Compound & Space group & Method & Remark & Net magnetic moment [μB per atom] \\
\hline
triclinic Cs₃RbTe₃S₃ & P1 & r2SCAN+rVV10 & - & 0.00 \\
tetragonal KBa₄Bi₃O & I4/mcm & r2SCAN meta-GGA & - & 0.00 \\
monoclinic Tl₅AlO₄ & P2₁/c & r2SCAN meta-GGA & - & 0.00 \\
tetragonal Cs₂PbGe & I4̄2d & r2SCANh & - & 0.00 \\
ZnSbAsO6 & P42nm & r2SCAN meta-GGA & - & 0.00 \\
orthorhombic KLi₂Ba₃Ag₂Po₂Te₆ & Cmm2 & r2SCAN+rVV10 & - & 0.00 \\
cubic LuIr₃B & Pm3̄m & SCAN & - & 0.00 \\
orthorhombic SmTiN₂ & Pmmn & r2SCAN meta-GGA & 4f moments left out & 0.00 \\
orthorhombic NaInBiSb₃ & Pnma & r2SCAN meta-GGA & - & 0.00 \\
wurtzite InSb & P63mc & HSE06 hybrid DFT & - & 0.00 \\
LuScMo2C4 & P-3m1 & r2SCAN meta-GGA & - & 0.00 \\
orthorhombic NdCuO₃ & Pnma & r2SCAN+U & 4f moments left out & 0.00 \\
cubic Sr₃Fe₂Si₃O₁₂ & Ia3̄d & r2SCAN+U & - & 0.00 \\
rhombohedral CoBO₃ & R3̄c & r2SCAN meta-GGA & - & 0.00 \\
orthorhombic Sc₃Rh₄Sb₃ & Imm2 & r2SCAN meta-GGA & - & 0.00 \\
tetragonal Pd₄Cu₃H₃ & I4mm & r2SCAN+rVV10 & - & 0.00 \\